Calculated properties

When dissociation of adsorbed Ru(PF₃) into Ru* and PF₃* on Ru(0001) is calculated with harmonic transition-state theory on optB88-vdW//rev-vdW-DF2 (remark: the same calculation in rev-vdW-DF2 missed its lab check on barriers; a bond is so stretched that an adsorbate may be little more than its pieces; a ligand is bound by another atom than usual), the log10 k_fwd (s⁻¹) at 200 °C is 7.9, the log10 k_fwd (s⁻¹) at 300 °C is 8.8 and the log10 k_fwd (s⁻¹) at 400 °C is 9.4.